According to binary-encounter-Bethe (BEB) theory on G0W0 levels//ωB97X-D3(BJ), gaseous P(NH2)3 (name: triaminophosphine) (remark: not checked against measurements) has a position of the maximum in the electron ionisation cross-section of 72 eV. At the binary-encounter-Bethe (BEB) theory on G0W0 levels//ωB97X-D3(BJ) level, gaseous OEt (name: ethoxyl radical) (remark: not checked against measurements; a structure keeps a stray imaginary mode) shows a position of the maximum in the electron ionisation cross-section of 82 eV. According to binary-encounter-Bethe (BEB) theory on G0W0 levels//ωB97X-D3(BJ), gaseous BMe2Ph (name: dimethyl(phenyl)borane) (remark: not checked against measurements) has a position of the maximum in the electron ionisation cross-section of 71 eV. According to binary-encounter-Bethe (BEB) theory on G0W0 levels//ωB97X-D3(BJ), gaseous C2HF (name: fluoroacetylene) (remark: not checked against measurements) has a position of the maximum in the electron ionisation cross-section of 88 eV. According to binary-encounter-Bethe (BEB) theory on G0W0 levels//ωB97X-D3(BJ), gaseous SiO (name: silicon monoxide) (remark: not checked against measurements) has a position of the maximum in the electron ionisation cross-section of 74 eV. At the binary-encounter-Bethe (BEB) theory on G0W0 levels//ωB97X-D3(BJ) level, gaseous Mg(iPr)2 (name: diisopropylmagnesium) (remark: not checked against measurements) shows a position of the maximum in the electron ionisation cross-section of 66 eV. According to binary-encounter-Bethe (BEB) theory on G0W0 levels//ωB97X-D3(BJ), gaseous In(OMe)2 (name: dimethoxoindium) (remark: not checked against measurements) has a position of the maximum in the electron ionisation cross-section of 82 eV. According to binary-encounter-Bethe (BEB) theory on G0W0 levels//ωB97X-D3(BJ), gaseous ZnEt(OtBu) (name: (tert-butoxo)(ethyl)zinc) (remark: not checked against measurements) has a position of the maximum in the electron ionisation cross-section of 80 eV. At the binary-encounter-Bethe (BEB) theory on Hartree-Fock orbitals with an ωB97M-V threshold level, gaseous P(SMe)3 (name: tris(methanethiolato)phosphine) (remark: not checked against measurements) shows a position of the maximum in the electron ionisation cross-section of 65 eV. At the binary-encounter-Bethe (BEB) theory on G0W0 levels//ωB97X-D3(BJ) level, gaseous SnCl3(OSiH3) (name: trichloro(siloxo)tin) (remark: not checked against measurements) shows a position of the maximum in the electron ionisation cross-section of 70 eV. According to binary-encounter-Bethe (BEB) theory on G0W0 levels//ωB97X-D3(BJ), gaseous SeO (name: selenium monoxide) (remark: not checked against measurements) has a position of the maximum in the electron ionisation cross-section of 76 eV. According to binary-encounter-Bethe (BEB) theory on G0W0 levels//ωB97X-D3(BJ), gaseous AlCl2(hmds) (name: (bis(trimethylsilyl)amido)dichloroaluminium) (remark: not checked against measurements) has a position of the maximum in the electron ionisation cross-section of 69 eV.